Crystal & Symmetry & System & Functional & Remark & Result \\
\hline
α-quartz silica & P3$_2$21, No. 154 & B$_{\mathrm{Si}}$–P$_{\mathrm{Si}}$ complex, charge +1, spin 1/2, about C1 symmetry, nucleus: O with 1 B at 1.39 Å and 1 Si at 1.61 Å, 2.45 Å from the atom with the most spin & HSE06 & - & isotropic ¹⁷O hyperfine coupling a -0.29 MHz; axial ¹⁷O hyperfine coupling b (A∥ = a + 2b) -5.47 MHz; quadrupole coupling eQVzz/h of ¹⁷O -6.40 MHz; field-gradient asymmetry η 0.20; net spin on the atom (in its Voronoi cell) 0.029 electrons; net p spin on the atom (in its PAW sphere) 0.027 electrons \\
InGaZnO4 & P2/m & Au on Ga's site, Ga and Zn ordered in rows, charge +1, spin 1/2, about Cs symmetry, nucleus: O with 2 Ga at 1.90 Å and 1 Zn at 2.02 Å, 2.64 Å from the atom with the most spin, mean of 2 alike & DD-PBE0 on HSE06 geometries & - & isotropic ¹⁷O hyperfine coupling a -2.45 MHz; axial ¹⁷O hyperfine coupling b (A∥ = a + 2b) -3.68 MHz; quadrupole coupling eQVzz/h of ¹⁷O 4.94 MHz; net spin on the atom (in its Voronoi cell) 0.018 electrons \\
baddeleyite (zirconia) & - & Ti$_{\mathrm{Zr}}$, charge +1, spin 1/2, about C1 symmetry, nucleus: O with 1 Ti at 1.86 Å and 2 Zr at 2.19 to 2.24 Å, 2.61 Å from the atom with the most spin & r²SCAN on HSE06 geometries & a lower, rearranged state exists; in a test radical the isotropic part was over 25% off the all-electron value & isotropic ¹⁷O hyperfine coupling a -17.9 MHz; axial ¹⁷O hyperfine coupling b (A∥ = a + 2b) -16.2 MHz \\
HfZrO4 & Pc & Ge on Hf's site, polar orthorhombic phase, Hf and Zr in alternate (001) planes, charge -1, spin 1/2, about C1 symmetry, nucleus: O with 1 Ge at 1.85 Å and 2 Zr at 2.06 to 2.21 Å, 1.85 Å from the atom with the most spin & r²SCAN on HSE06 geometries & this charge is never the stable one; in a test radical the isotropic part was over 25% off the all-electron value & isotropic ¹⁷O hyperfine coupling a -23.5 MHz; axial ¹⁷O hyperfine coupling b (A∥ = a + 2b) -7.13 MHz \\